First-principles data

aqueous [GaF3(OH)(H2O)2]⁻, octahedral, singlet; B3LYP-D4/C-PCM with 12 explicit outer waters; number of hydrogen bonds donated to the outer waters 4; number of hydrogen bonds accepted from the outer waters 8